Computed values

Calculations on Cs2CuMnI3Cl3 (Fmm2) with M06-SX (remark: doubtful: it includes the strain energy of another functional's geometry) yield a formation energy referenced to the I4/mmm phases of Cs2CuMnCl6 and Cs2CuMnI6 of 6.214 meV atom⁻¹.